Simulation summary

formula	symmetry	system	functional	result	experimental value
cubic HgPd7	Fm-3m, cubic	-	PET-MAD-S 1.6 (machine-learned potential)	volume per atom 15.5 Å³ per atom	-
monoclinic Al3Cu6Eu2Ba	C2/m, monoclinic	(010)-plane biaxial strain: +1.2%	DFT-PBEsol	density of states within about 0.4 eV of the Fermi energy 1.462 states/eV per atom; DOS spin polarization near E_F 65.28 %; maximum atom-resolved spin moment 6.766 μB; energy relative to the unstrained structure 2.235 meV atom⁻¹; half-trace of the in-plane stress tensor (compression negative) 1.402 GPa	-
CrRhGa	P3m1	-	DFT (r2SCAN)	density 8.887 g/cm^3; mean nearest-neighbour (NN) spacing 2.571 Å; a-axis length 4.281 Å; c 5.290 Å; average distance from the Rh site to its 14 nearest neighbors 2.809 Å	-
tetragonal GaCd2LiS4	I-42m, tetragonal	-	vdW-DF-C09	E_f -0.93 eV per atom	-
Cu6InSn	P-6m2	-	DFT-PBEsol	volume per atom 13.8 Å³ per atom	-
monoclinic Ru7Al	P2/m, monoclinic	-	DFT (r2SCAN)	average distance from the Ru site to its 12 nearest neighbors 2.682 Å	-
cubic CdPtVLi	F-43m, cubic	-	DFT-PBEsol	E_f -0.21 eV per atom	-
cubic xenon	Fm-3m, cubic	-	PBE0-1/3	calculated lowest direct band-gap energy E_dir 8.734 eV	Xe (solid, Fm-3m): band gap = 9.3 eV (55 K)
tetragonal Al2CuNiRu2	P4mm, tetragonal	-0.5% axial strain in the [100] direction	MACE-MPA-0 (machine-learned potential)	volume per atom 12.9 Å³ per atom	-
orthorhombic Zr2I5F	Amm2, orthorhombic	-	HSE06+D3(BJ)	volume per atom 34.7 Å³ per atom	-
Sr3MoS6	C2/m	-	hybrid DFT (HSE06)	density 3.590 g/cm^3; mean nearest-neighbour (NN) spacing 2.547 Å; a-axis length 11.87 Å; lattice constant b 7.041 Å; c 7.211 Å; angle between the a and c axes of the conventional cell 122.2 °	-
cubic perovskite cesium calcium hydride	-	-	DFT-PBEsol	volume per atom 18.7 Å³ per atom	-